First-principles data

Compound & Space group & Case & Functional & Remark & Cleaving energy [J/m^2] \\
\hline
Bi2SSeTe & R3m & free-standing 2D crystal, 1 ML & PET-OMat-S+D3(BJ) (machine-learned potential) & - & 0.4 \\
ordered GaTe0.5Se0.5 & R3m & free-standing 2D crystal, 1 ML & PBE+D3(BJ) & - & 0.3 \\
ordered W0.5Mo0.5S2 & Pmmn & free-standing 2D crystal, 2 layers thick & PBE+D3(BJ) & - & 0.6 \\
alpha-tin monoxide & - & free-standing 2D crystal, 2 layers thick & LDA & - & 0.6 \\
NbMoS4 & Cm & sheet, 3 layers & PBE+D3(BJ) & - & 0.6 \\
PbBrI & P3m1 & sheet, 2 layers & LDA & - & 0.1 \\
PAsO4 & Pnma & free-standing 2D crystal, 3 layers thick & LDA & - & 1.0 \\
1T-tin diselenide & - & free-standing 2D crystal, 5 layers thick & PBE+D3(BJ) & - & 0.4 \\
GaInSeTe & Cm & free-standing 2D crystal, 3 layers thick & LDA & - & 0.3 \\
Sb2SeTe2 & R-3m & free-standing 2D crystal, 1 ML & PET-OMat-S+D3(BJ) (machine-learned potential) & - & 0.4 \\
cadmium iodide & R3m & free-standing 2D crystal, 2 layers thick & PBE+D3(BJ) & - & 0.2 \\
ordered In0.5Ga0.5O & P3m1 & free-standing 2D crystal, 1 ML & PBE+D3(BJ) & doubtful & 0.3 \\
MoSeTe & Pmn21 & sheet, 4 layers & PET-MAD-S 1.6+D3(BJ) (machine-learned potential) & - & 0.4 \\
GaInSSe & R3m & free-standing 2D crystal, 1 ML & PET-OMat-S+D3(BJ) (machine-learned potential) & - & 0.2 \\
Bi2Sb4Se3Te6 & C2/m & free-standing 2D crystal, 2 layers thick & PET-OMat-S+D3(BJ) (machine-learned potential) & - & 0.4 \\
SnZrS2Se2 & Pm & free-standing 2D crystal, 2 layers thick & PBE+D3(BJ) & - & 0.4 \\
rhombohedral antimony triselenide & R-3m & free-standing 2D crystal, 3 layers thick & SevenNet-0+D3(BJ) (machine-learned potential) & - & 0.4 \\
Bi2Sb2Se3Te3 & Pm & free-standing 2D crystal, 1 ML & PBE+D3(BJ) & - & 0.4 \\
rhombohedral tungsten disulfide & - & free-standing 2D crystal, 1 ML & LDA & - & 0.2 \\
GaTe & R3m & sheet, 2 layers & PET-MAD-S 1.6+D3(BJ) (machine-learned potential) & - & 0.3 \\
TaHf3S3Se5 & Pm & free-standing 2D crystal, 2 layers thick & PBE+D3(BJ) & - & 0.5 \\
ordered InSe0.5S0.5 & P3m1 & free-standing 2D crystal, 2 layers thick & PET-OMat-S+D3(BJ) (machine-learned potential) & - & 0.3 \\
ZrSeTe & P3m1 & free-standing 2D crystal, 1 ML & PBE+D3(BJ) & - & 0.5 \\
ordered InTe0.5Se0.5 & Cm & free-standing 2D crystal, 1 ML & PET-MAD-S 1.6+D3(BJ) (machine-learned potential) & - & 0.3 \\